First-principles data

Task: estimate the r2SCAN+rVV10 result for an isolated slab with 8 metal-atom layers built from bulk ferroelectric Pca21 HfO2 in the (101) orientation (P ∥ c, 1×2 cell, 1 O²⁻ moved (P− face → P+ face) per 73 Å²) (remark: not checked against measurements).
Answer: effective coordination number in cation layer 1 (counted from the polarization's positive face) 4.9, effective coordination number in cation layer 2 (counted from the polarization's positive face) 6.2, effective coordination number in cation layer 3 (counted from the polarization's positive face) 6.8, effective coordination number in cation layer 4 (counted from the polarization's positive face) 6.8, effective coordination number in cation layer 5 (counted from the polarization's positive face) 6.8 and effective coordination number in cation layer 6 (counted from the polarization's positive face) 6.8

Task: estimate the r2SCAN+rVV10 result for a free-standing (001) film of 6 cation layers cut from tetragonal (P42/nmc) ZrO2 (indexed on a 3.6 × 3.6 × 5.2 Å cell, with 2 HF taken up on each face per 26 Å² cell) (remark: not checked against measurements; it may have no barrier to the lower form; only metastable).
Answer: effective coordination number in cation layer 1 (counted from the surface, mean of both faces) 6.6, effective coordination number in cation layer 2 (counted from the surface, mean of both faces) 6.9 and effective coordination number in cation layer 3 (counted from the surface, mean of both faces) 7.1

Task: estimate the r2SCAN+rVV10 result for an M-phase (P21/c) Hf0.5Zr0.5O2 (100) film with 6 layers of metal ions and vacuum on both sides (alternating Hf and Zr planes, 1 NH3 adsorbed per 27 Å² cell on each surface) (remark: not checked against measurements).
Answer: effective coordination number in cation layer 1 (counted from the surface, mean of both faces) 5.9, effective coordination number in cation layer 2 (counted from the surface, mean of both faces) 6.7 and effective coordination number in cation layer 3 (counted from the surface, mean of both faces) 6.8